{"compound": "Mn-Ni-Ga compound Mn2Ni3Ga", "space_group": "C2/m, No. 12", "system": "(42-1)-oriented surface", "method": "r2SCAN meta-GGA", "surface energy σ [J/m^2]": 1.9}
{"compound": "CuNi2Se6", "space_group": "Pbca", "method": "r2SCAN meta-GGA", "shear modulus [GPa]": 46, "Young's modulus E [GPa]": 114}